Calculated properties

r²SCAN gives RbMoO3F (space group P1) a V/N of 16.6 Å3/atom.
r²SCAN predicts that GaTa₃B₄ (space group Pmmm) has a V/N of 10.8 Å3/atom.
r²SCAN predicts that Ca2Pt2Al (space group C2/c) has a V/N of 21.3 Å3/atom.
r2SCAN+rVV10 gives Mg3ZnTe4 (space group I-42m) a V/N of 32.0 Å3/atom.
r2SCAN+rVV10 gives SrSn2Cl6 (space group P3) a V/N of 25.4 Å3/atom.
r2SCAN+rVV10 predicts that GaFeLi₂Te₄ (space group P-4m2) has a V/N of 27.0 Å3/atom.
r2SCAN+rVV10 gives SrCs₂H₄ (space group I4/mmm) a V/N of 25.5 Å3/atom.
r²SCAN predicts that VLuN₂ (space group P6₃/mmc) has a V/N of 10.6 Å3/atom.
r2SCAN+rVV10 gives KAuI2 (space group C2/m) a V/N of 40.5 Å3/atom.
r2SCAN+rVV10 predicts that Sn₂KCsF₆ (space group R3) has a V/N of 20.8 Å3/atom.
r²SCAN gives CaRhH2 (space group P4/mmm) a V/N of 11.4 Å3/atom.
r2SCAN+rVV10 predicts that Ga₂SrI₄ (space group C2/m) has a V/N of 37.8 Å3/atom.
r²SCAN predicts that PbMgLi (space group P-62m) has a V/N of 22.9 Å3/atom.
r²SCAN predicts that Pt₄Y₃ (space group R-3) has a V/N of 20.5 Å3/atom.
r2SCAN+rVV10 gives NbTaN₂Cl₂ (space group Pmm2) a V/N of 17.4 Å3/atom.
r2SCAN+rVV10 gives Ac₂SrTe₂Se (space group Immm) a V/N of 34.9 Å3/atom.